crystal  functional  energy from the start [eV]
Si: silicon with 1 As, 1 F and 2 H added, and 2 Si removed, structure 051e50  Ours   (PBEsol)  -1.99